Computed values

| Compound | System | Theory | Remark | E$_{ads}$ for reactive adsorption from the gas phase (negative if exothermic) [eV] |
|---|---|---|---|---|
| SiMe3Cl adsorbed on TiN(111), with a full layer of F in the places of the next N | coverage 1.08 per nm², reacted: split into SiC3H9F (with F from the surface, unbound) and Cl (on Ti), 1 Si-Cl bond opened | r²SCAN+rVV10 | not checked against measurements; an idealized termination; other products may be lower | -0.96 |
| HBr adsorption on GaN(10-10) bearing Ga–NH$_{2}$ and N–H terminations, one per top atom | coverage 1.01 per nm², reacted: split into Br (unbound) and H (on N), 1 Br-H bond opened | r²SCAN+rVV10 | not checked against measurements; other products may be lower | -1.81 |
| otherwise bare RuO$_{2}$(110) slab with adsorbed InMe3 | coverage 0.85 per nm², reacted: split into InC2H6 (on O) and CH3 (on O), 1 In-C bond opened | r²SCAN+rVV10 | this method missed its lab check; the slab's magnetism is unchecked; the slab's magnetism is probably much exaggerated; other products may be lower | -3.26 |
| WCl5 adsorbed on bare rutile SnO2(110) | coverage 0.78 per nm², reacted: split into WCl4 (on O and Sn) and Cl (on Sn), 1 W-Cl bond opened | r²SCAN+rVV10 | not checked against measurements; electrons probably enter the slab's conduction band, so it's sensitive to the cell and method; depends on the slab's thickness; other products may be lower | -3.27 |
| benzotriazole adsorbed on bare monoclinic HfO2(-111) | coverage 0.76 per nm², reacted: split into C6H4N3 (on Hf) and H (on O), 1 N-H bond opened | ωB97M-V//r²SCAN+rVV10 | other products may be lower | -2.70 |
| TaCl5 adsorbed on hydroxylated wurtzite ZnO(0001), with 5.6 bridging OH per nm² | coverage 0.92 per nm², reacted: split into TaCl4 (on O and Zn) and Cl (on Zn), 1 Ta-Cl bond opened | rev-vdW-DF2//r²SCAN+rVV10 | not checked against measurements; the slab has an unscreened polarization field; other products may be lower | -4.46 |
| SiH$_{3}$(NiPr$_{2}$) adsorption complex on Si$_{0.5}$Ge$_{0.5}$(100)-(2x1) at an chlorine coverage of one atom per dimer atom | coverage 0.82 per nm², reacted: split into SiC6H16NCl (with Cl from the surface, unbound) and H (on Ge), 1 Si-H bond opened | ωB97M-V//r²SCAN+rVV10 | not checked against measurements; one random arrangement of the alloy; other products may be lower | -1.14 |
| Si$_{2}$H$_{6}$ adsorbed on the clean Cu(100) surface | coverage 0.99 per nm², reacted: split into 2 × SiH3 (on Cu), 1 Si-Si bond opened | RPBE | the same calculation in r2SCAN+rVV10 missed its lab check; other products may be lower | -0.69 |
| SiH3(NMe2) adsorbed on hydroxylated monoclinic ZrO2(001), with 7.5 bridging OH per nm² | coverage 0.93 per nm², reacted: SiC2H10N (with H from the surface, on O and Zr) | HSE06-D3//r²SCAN+rVV10 | not checked against measurements; other products may be lower | -1.41 |
| tricarbonyl(1,3-cyclohexadiene)ruthenium adsorbed on bare Cu2O(111) | coverage 0.81 per nm², reacted: split into RuC3O3 (on Cu and O) and C6H8 (on Cu), 4 Ru-C bonds opened | RPBE-D3//r²SCAN+rVV10 | not checked against measurements; other products may be lower | -2.20 |
| SiH3(NMe2) adsorbed on AlN(0001), with OH on three in four of the top Al atoms and H2O on the rest | coverage 1.00 per nm², reacted: SiC2H10N (with H from the surface, unbound) | r²SCAN+rVV10 | not checked against measurements; the slab has an unscreened polarization field; the surface is metastable, as it has a lower form; other products may be lower | -0.64 |
| GaEt3 adsorbed on chlorinated rutile TiO2(110), with 2.6 terminal Cl and 2.6 bridging Cl per nm² | coverage 0.87 per nm², reacted: split into GaC4H10 (on Cl) and C2H5 (on O), 1 Ga-C bond opened | HSE06-D3//r²SCAN+rVV10 | not checked against measurements; depends on the slab's thickness; other products may be lower | -1.43 |
| WF$_{6}$ adsorbed at bare 4H-SiC (11-20) | coverage 0.93 per nm², reacted: split into WF4 (on C and Si) and 2 × F (on Si), 2 W-F bonds opened | rev-vdW-DF2//r²SCAN+rVV10 | the same calculation in r2SCAN+rVV10 missed its lab check; other products may be lower | -3.91 |
| F$_{2}$ on unpassivated hexagonal La$_{2}$O$_{3}$(0001) | coverage 0.83 per nm², reacted: split into 2 × F (on La), 1 F-F bond opened | RPBE-D3//r²SCAN+rVV10 | not checked against measurements | -4.85 |
| O$_{3}$ adsorbed at the bare (100) facet of ZrN | coverage 0.73 per nm², reacted: split into 3 × O (on Zr), 2 O-O bonds opened | rev-vdW-DF2 | the same calculation in r2SCAN+rVV10 missed its lab check; other products may be lower | -11.61 |
| GaMe3 adsorbed on β-Si3N4(0001) with 6.0 Cl and 6.0 NH per nm² | coverage 0.67 per nm², reacted: split into GaC2H6Cl (with Cl from the surface, unbound) and CH3 (on Si), 1 Ga-C bond opened | rev-vdW-DF2//r²SCAN+rVV10 | not checked against measurements; other products may be lower | -0.96 |
| acetylacetone (enol) adsorbed on hydroxylated tetragonal SrTiO3(001), SrO-ended, with 3.3 OH that bridge two Sr and 3.3 lattice OH per nm² | coverage 0.83 per nm², reacted: split into C5H7O2 (on Sr) and H (on O), 1 O-H bond opened | RPBE-D3//r²SCAN+rVV10 | not checked against measurements; the real surface's reconstruction is left out; the surface is metastable, as it has a lower form; other products may be lower | -1.76 |
| acetic acid adsorbed on α-cristobalite SiO2(101) with 4.9 Si-H per nm² | coverage 0.61 per nm², reacted: C2H5O2 (with H from the surface, on Si) | r²SCAN+rVV10 | not checked against measurements; other products may be lower | -1.53 |
| WCl5 adsorbed on bare β-Ga2O3(010) | coverage 0.73 per nm², reacted: split into WCl4 (on Ga and O) and Cl (on Ga), 1 W-Cl bond opened | HSE06-D3//r²SCAN+rVV10 | not checked against measurements; the surface is metastable, as it has a lower form; other products may be lower | -5.35 |
| N$_{2}$O on Ge(100)-(2×1) where every dimer carries one OH on one atom and one H on the other, the OH always on the same side of the row | coverage 0.78 per nm², reacted: split into N2 (unbound) and O (on Ge), 1 N-O bond opened | RPBE-D3//r²SCAN+rVV10 | not checked against measurements; other products may be lower | -2.91 |
| SiMe3(NMe2) adsorbed on bare amorphous Al2O3 | coverage 0.90 per nm², reacted: split into SiC4H12N (on Al and O) and CH3 (on Al), 1 Si-C bond opened | RPBE-D3//r²SCAN+rVV10 | not checked against measurements; one small patch, and a learned potential made the glass; other products may be lower | -2.29 |
| tris(silyl)amine on bare Ti(0001) | coverage 0.84 per nm², reacted: split into Si3NH3 (on Ti) and 6 × H (on Ti), 6 Si-H bonds opened | r²SCAN+rVV10 | this method missed its lab check; may include a change of the slab's magnetic state; the slab's magnetism is unchecked; the slab's magnetism is probably much exaggerated | -9.65 |
| Ta(NMe2)5 adsorbed on bare θ-TaN(0001), ending in Ta | coverage 1.12 per nm², reacted: split into TaC8H23N4 (on Ta), C2H6N (on Ta) and H (on Ta), 1 Ta-N and 1 C-H bonds opened | rev-vdW-DF2 | the same calculation in r2SCAN+rVV10 missed its lab check; the surface is metastable, as it has a lower form; other products may be lower | -4.19 |
| WF$_{6}$ on the bare, symmetric-dimer (2×1)-reconstructed diamond(100) surface | coverage 0.99 per nm², reacted: split into WF4 (on C) and 2 × F (on C), 2 W-F bonds opened | r²SCAN+rVV10 | this method missed its lab check; other products may be lower | -2.15 |